ωB97M-V//ωB97X-D3(BJ) gives gaseous SeMe(OtBu) (name: (tert-butoxo)(methyl)selenium) a Se 4p component of the MO emptied upon vertical ionization of 84 %, an O 2p component of the MO emptied upon vertical ionization of 7 % and an RMS radius of the orbital vacated by vertical ionization of 1.6 Å.